Simulation summary

When wurtzite-structure Al0.67Sc0.33N with 16.7% of its cation sites occupied by Lu (stress-free, one quasi-random Al24Sc16Lu8N48 cell, uniform polarization reversal through the layered hexagonal structure) is calculated with r2SCAN+rVV10, the mean anion displacement between the two polarization states, relative to the cations is 0.893 Å and the average dynamical charge per anion along the switching path is -3.09 e. We ran PBE0-D3(BJ)//ωB97X-D3(BJ) on the reaction PH2(NCO)(g) → PH2(g) + NCO(g) (remark: not checked against measurements) and found that its BDE(0 K) is 3.55 eV. When the elementary step SiBr3I* → SiBr2I* + Br* on Si-terminated MoSi2(10-11) (hexagonal phase) is calculated with harmonic transition-state theory on r2SCAN+rVV10//rev-vdW-DF2 (remark: the same calculation in rev-vdW-DF2 missed its lab check on barriers; the surface itself rearranges), the log10 of the forward rate constant in s⁻¹ at 200 °C is 6.5, the log10 of the forward rate constant in s⁻¹ at 300 °C is 7.6, the log10 of the forward rate constant in s⁻¹ at 400 °C is 8.4, the log10 of the reverse reaction rate per site in s⁻¹ at unit coverages and 300 °C is -5.3 and the log10 γ at 300 °C, γ = reaction probability per gas-surface collision is -4.7. We ran r2SCAN on r2SCAN+rVV10 geometries on the reaction Si-N + HBr → Si-Br + H-N of one molecule with one Si-N bond in hydrogenated amorphous SiCN with 39 atomic percent hydrogen (simulated as Si36N22C28H54) (at one 1.77 Å bond picked as typical, with the attacked Si bonded to 3 N and 1 C, and the leaving N to 3 Si at angles of 118° and 122° to the bond) (remark: the same calculation in r2SCAN+rVV10 missed its lab check on reaction energies; the glass is a bond-switching model) and found that its overall reaction energy from the free gas molecule and guest-free glass to the product (negative if downhill) is -0.40 eV. When an O atom (bonded to 3 In and 1 Ga at 1.85 to 2.64 Å) in amorphous InGaZnO4 of low density (5.24 g/cm³) (defect-free, quenched sample 4) is calculated with r2SCAN with semicore states (remark: such values missed their lab check; a learned potential made the glass; the sign means little, as η is near 1), the electric quadrupole coupling constant C_Q of the O-17 nucleus is 2.96 MHz. When the bimolecular gas-phase addition step Si2H6 + WO2Cl2 → WO(SiH3O)(SiH3)Cl2 is calculated with ωB97M-V//ωB97X-D3(BJ), the quantum tunnelling correction factor at 100 °C from the Eckart model for the highest transition state is 1, the quantum tunnelling correction factor at 200 °C from the Eckart model for the highest transition state is 1, the quantum tunnelling correction factor at 300 °C from the Eckart model for the highest transition state is 1 and the quantum tunnelling correction factor at 400 °C from the Eckart model for the highest transition state is 1. We ran r²SCAN on a free-standing 0.57 nm diameter [110] nanowire of RhAl in Pm-3m (8 atoms per repeat, as Al4Rh4, 300 K, current along the wire) (remark: not checked against measurements) and found that its Sharvin conductance at a Fermi-level offset of -0.2 eV is 4.79 G₀, its Sharvin conductance at a Fermi-level offset of -0.1 eV is 4.05 G₀, its Sharvin conductance at a Fermi-level offset of +0.1 eV is 3.98 G₀ and its Sharvin conductance at a Fermi-level offset of +0.2 eV is 4.01 G₀. We ran LAK + Boltzmann transport with a constant mean free path on 1T'-TaTe2 in C2/m (r2SCAN structure, axes b < c < a) (remark: not checked against measurements; without dispersion, so weakly bound layers or chains may lie too far apart) and found that its transverse orbital magnetoresistance Δρ/ρ at Bλ = 100 T nm (averaged over three axes) is 3.3 %, its transverse orbital magnetoresistance Δρ/ρ at Bλ = 1000 T nm (averaged over three axes) is 70 %, its three-axis-averaged longitudinal orbital magnetoresistance at Bλ = 100 T·nm is 2.2 % and its three-axis-averaged longitudinal orbital magnetoresistance at Bλ = 1000 T·nm is 35 %.